When S on O's site in monoclinic ZrO2 (P21/c) (charge +3, spin 1/2, on the O site with 3 Zr at a mean 2.09 Å, about C1 symmetry, nucleus: Zr with 7 O at 2.02 to 2.38 Å, 3.46 Å from the atom with the most spin) is calculated with HSE06 (remark: this charge is never the stable one; the isotropic part lacks core polarization), the axial ⁹¹Zr hyperfine coupling b (A∥ = a + 2b) is -1.77 MHz.